At the optB88-vdW//rev-vdW-DF2 level, the reaction Mo((CH3)3CN)2(N(CH3)2)2* → Mo((CH3)3CN)2(CH3NCH2)(N(CH3)2)* + H* on Mo(110) precovered with 9.1 O per nm² (slab area 1.75 × 10⁻¹⁴ cm² per cell) (remark: the same calculation in rev-vdW-DF2 missed its lab check on clean surfaces' barriers; the barrier may be too high, as the path starts above the reactants' lowest state; the layer rearranges into a higher form than its reference, and a lower one may exist) shows a transition-state energy referenced to the vapour-phase reactant of -2.48 eV and a ΔETS relative to the clean surface (gas-phase reference for both) of 1.71 eV.
At the optB88-vdW//rev-vdW-DF2 level, the reaction HCOOH* → COOH* + H* on Ru(0001) precovered with 1.3 (EtCp) per nm² (1.59 nm² cell) (remark: the same calculation in rev-vdW-DF2 missed its lab check on clean surfaces' barriers; any barrier to entering the layer is left out) shows a transition-state energy referenced to the vapour-phase reactant of -0.53 eV.
According to r²SCAN+rVV10//rev-vdW-DF2, the elementary step RhCl(CO)2* → RhCl(CO)* + CO* on Rh(111) at an Si precoverage of 9.9 nm⁻² (slab area 1.01 × 10⁻¹⁴ cm² per cell) (remark: the same calculation in rev-vdW-DF2 missed its lab check on clean surfaces' barriers; the slab's lower magnetic state isn't used) has a transition-state energy referenced to the vapour-phase reactant of -3.26 eV and a ΔETS relative to the clean surface (gas-phase reference for both) of 0.56 eV.
According to r²SCAN+rVV10//rev-vdW-DF2, the reaction HCl* → Cl* + H* on Si-terminated tetragonal MoSi2(112) precovered with 3.2 CH per nm² (slab area 1.24 × 10⁻¹⁴ cm² per cell) (remark: the same calculation in rev-vdW-DF2 missed its lab check on clean surfaces' barriers; any barrier to entering the layer is left out) has a transition-state energy referenced to the vapour-phase reactant of -0.23 eV.